First-principles data

Q: What does r2SCAN give for CeIrSi3 (I4mm) (remark: doubtful)?
A: The magnetic moment per atom is 0.17 μB/atom.

Task: estimate the GAM result for MoKCs2BrF5 (I4mm) ((001) in-plane biaxial strain of +3%, no out-of-plane cell relaxation).
Answer: magnetic moment per atom 0.30 μB/atom

Task: estimate the PBEsol result for PbIn5Fe6 (Immm).
Answer: magnetic moment per atom 0.93 μB/atom

Task: estimate the TM result for PbMnSeTe (P4mm) (remark: not the ground state).
Answer: magnetic moment per atom 1.25 μB/atom

Q: What does PBEsol+SOC give for hexagonal Co3N?
A: The magnetic moment per atom is 0.67 μB/atom.

Task: estimate the r2SCAN result for Ag4CuRh (Pmmm).
Answer: magnetic moment per atom 0.12 μB/atom

Task: estimate the AM05 result for GaCo3Mg2 (R-3m).
Answer: magnetic moment per atom 0.63 μB/atom

Q: What does PBEsol+SOC give for Cu2Ni3Co (P2/m)?
A: The magnetic moment per atom is 0.50 μB/atom.